At the r2SCAN level, amorphous Si-La-O-N (cation ratio Si:La = 76:24, N/(N+O) = 0.48) (remark: a learned potential made the glass) shows a DC dielectric constant of 11.029.